First-principles data

| compound | case | functional | remark | result |
|---|---|---|---|---|
| regular silicon-silicon bond with extra fluorine close to the interface between SiO2 and Si(001) (model 2) | z = 1.9 Å into Si, with z = 0 at interface 1 | HISS | one site in one model; a metastable level in HSE06; the passivant doesn't stay bonded at the defect; the defect moves or rebonds away from this site; its rebonding leaves an atom further out short of a bond; the same calculation in HSE06 missed its lab check | transition level above valence band of Si (0/-1) 1.21 eV |
| O-vacancy defect near the interface between HfSiO4 and Si(001) | depth 2.9 Å in a-HfSiO4 from interface 2, the lower face of Si(001), with 3 Hf nearest neighbours | TASK | one site in one model; one charge is only metastable; includes a wider rearrangement of the stack; the carrier is trapped on other atoms nearby; not converged with the cell's size; the same calculation in HSE06 missed its lab check | transition level above valence band of Si (+1/0) -0.40 eV |
| N-vacancy defect near the interface between Si3N4 and Si(001) | 0.3 angstroms inside the Si3N4 (amorphous) from interface 1 | TASK | one site in one model; one charge is only metastable; the defect moves or rebonds away from this site; the same calculation in HSE06 missed its lab check | transition level above valence band of Si (+1/-1) 2.18 eV |
| interstitial O atom near the interface of a Si4O5N2 layer on Si(001) | d = 0.1 Å from interface 1 into a-Si4O5N2, bonding: 2 Si (q = 0), 2 Si (q = -2) | HISS | one site in one model; a metastable level in HSE06; its rebonding leaves an atom further out short of a bond; the same calculation in HSE06 missed its lab check | transition level above valence band of Si (-1/-2) 1.03 eV |